{"formula": "adjacent Nb_Mo–F_S complex in free-standing monolayer 2H-MoS2", "xc": "HSE06", "remark": "such sites, shapes and spins missed their lab check", "Bader net charge on niobium in charge state -1 [e]": 1.80, "nearest-neighbor F–Mo distance in charge state -1 [angstrom]": 2.13, "Bader net charge on fluorine in charge state -1 [e]": -0.75}
{"formula": "ordered Mg0.75Cd0.25Te", "sg": "P-43m", "case": "Nb(Mg) center, an ordered alloy", "xc": "r2SCAN+rVV10", "net atomic charge of Nb from Bader analysis, defect charge state +3 [e]": 1.46, "net atomic charge of Nb from Bader analysis, defect charge state +2 [e]": 1.38, "net atomic charge of Nb from Bader analysis, defect charge state +1 [e]": 1.25, "net atomic charge of Nb from Bader analysis, defect charge state 0 [e]": 1.04}